hexagonal Ru2TiGe [P6_3/mmc, no. 194] was studied in r2SCAN, where its thermal-conductivity-weighted median phonon mean free path at 300 K from r2SCAN BTE calculations equals 4.4 nm, its Γ_4ph/Γ_total of heat-carrying phonons at 300 K (r2SCAN, BTE) equals 13.0 % and its r2SCAN isotope effect P = (κ_pure − κ_nat)/κ_nat on the lattice thermal conductivity at 300 K equals 0.7 %.

Within r2SCAN, orthorhombic Fe2NiH [Immm, no. 71] is found to have a volume per atom of 9.2 A^3/atom.

Cu6Sn5 [C2/c] was studied in r2SCAN, where its formation energy from the elements equals 0.02 eV atom⁻¹. Measurements on Cu6Sn5 (C2/c) find a formation enthalpy of -77.4 kJ/mol (η', 298 K).

orthorhombic Li3CrF6 [Pna2_1, no. 33] was studied in r²SCAN+U, where its formation energy from the elements equals -3.15 eV atom⁻¹.

ZnIn5O8 [F-43m] was studied in r²SCAN+rVV10, where its minimum ħω_p over polarizations equals 3.07 eV, its middle principal plasma frequency normalised by the highest equals 1, its fraction of incident solar radiation absorbed by a flat surface equals 68 %, its daylight transmittance at a film thickness of 200 nm equals 64 %, its localised surface plasmon Q factor (−ε_1/ε_2) for 555 nm light equals 0.00 and its 555 nm reflectivity equals 2 %.

trigonal Ca9Sn3N2 [P-3m1, no. 164] was studied in r2SCAN, where its volume per atom equals 25.6 A^3/atom.

The (01-15) surface of Mg6SnO3 [P-3m1] was studied in r2SCAN, where its surface energy γ equals 0.62 J m⁻².

dolomite-type BaSn(BO3)2 was studied in HSE06, where its formation energy from the elements equals -2.48 eV atom⁻¹.

the (21-30) hexagonal CsBiO3 surface [P6_3/mmc, no. 194] was studied in r²SCAN+rVV10, where its surface energy γ equals 0.31 J m⁻².

Bi4NiNb6Te10 [I-43m] was studied in r²SCAN+rVV10, where its magnetic moment equals 0.00 μ_B/atom.

tetragonal hafnium trialuminide [P4/mmm, no. 123] was studied in the Boltzmann equation for a metal (r²SCAN, scaled by Ziman's formula, with PBEsol's spin-orbit correction), where its r2SCAN Ziman electron-phonon resistivity at 77 K, SOC-corrected where applicable equals 1.85 uOhm cm.

cubic HfVF6 [Fm-3m, no. 225] was studied in r2SCAN, where its formation energy from the elements equals -3.72 eV atom⁻¹.